Calculated properties

| Crystal | Symmetry | System | Theory | Result |
|---|---|---|---|---|
| Pt₃Se₄Te₂ | P3̄m1 | - | PBEsol+SOC | density of states within about 0.2 eV of the Fermi level 0.323 states/eV per atom |
| Sr2PtPd3 | R-3m | +1.6% biaxial strain in the (10-10) plane | vdW-DF3-opt2 | density of states within about 0.2 eV of the Fermi level 0.547 states/eV per atom; energy relative to the unstrained cell 5.049 meV/atom; mean in-plane stress, positive in tension 2.479 GPa |
| Au₄Si | I4̄2m | -3% uniaxial strain along [110] | r2SCAN meta-GGA | density of states within about 0.2 eV of the Fermi level 0.107 states/eV per atom; energy relative to the unstrained cell 1.657 meV/atom; uniaxial stress, positive in tension -1.280 GPa |
| In4NAs3 | R3m | -2.4% biaxial strain in the (0001) plane | HSE06 hybrid DFT | density of states within about 0.2 eV of the Fermi level 0.070 states/eV per atom; energy relative to the unstrained cell 11.68 meV/atom; mean in-plane stress, positive in tension -3.183 GPa |
| MgNiP | P6̄m2 | - | SCAN | density of states within about 0.2 eV of the Fermi level 0.382 states/eV per atom; mean Fermi velocity 7.282 10⁵ m/s |
| Ru₃Si | Fm3̄m | on the lattice of Fe3Si | DFT (PBEsol) | density of states within about 0.2 eV of the Fermi level 1.273 states/eV per atom; mean Fermi velocity 2.771 10⁵ m/s |
| Si₃C | C2/m | - | r2SCAN meta-GGA | density of states within about 0.2 eV of the Fermi level 0.183 states/eV per atom |
| ZrPtGe | P6₃mc | - | DFT-LDA | density of states within about 0.2 eV of the Fermi level 0.261 states/eV per atom |
| MnFeInGa | Pmmm | -1% biaxial strain in the (010) plane | DFT-LDA | density of states within about 0.2 eV of the Fermi level 0.693 states/eV per atom; mean Fermi velocity 3.697 10⁵ m/s; spin polarisation near the Fermi level -24.89 %; largest spin moment on one atom 3.386 μB |
| AuAsTe₄ | C2/m | - | optB88-vdW | density of states within about 0.2 eV of the Fermi level 0.521 states/eV per atom |
| MoNbRuCu | P2/m | - | r2SCAN meta-GGA | density of states within about 0.2 eV of the Fermi level 0.671 states/eV per atom; mean Fermi velocity 4.737 10⁵ m/s; Drude plasma energy (mean over directions) 5.955 eV; resistivity times mean free path, ρλ (mean over directions) 8.207 10⁻¹⁶ Ω m² |
| YHf₂Rh₃ | P4/mmm | - | DFT (PBEsol) | density of states within about 0.2 eV of the Fermi level 0.794 states/eV per atom |
| ScTiSnN | P3̄m1 | - | rev-vdW-DF2 | density of states within about 0.2 eV of the Fermi level 0.496 states/eV per atom |
| Y₂AgO₂ | I4/mmm | - | DFT (PBEsol) | density of states within about 0.2 eV of the Fermi level 0.199 states/eV per atom; shear modulus (Hill average) 35.84 GPa; Young's modulus (Hill average) 94.08 GPa; elastic constant C11 152.9 GPa; elastic constant C12 72.85 GPa; elastic constant C13 46.87 GPa |
| Ni₅Si | Cmmm | - | HSE06 hybrid DFT | density of states within about 0.2 eV of the Fermi level 0.271 states/eV per atom; spin polarisation near the Fermi level 9.36 %; largest spin moment on one atom 0.839 μB |
| Ru₇Cu | Cmm2 | - | optB88-vdW | density of states within about 0.2 eV of the Fermi level 0.979 states/eV per atom |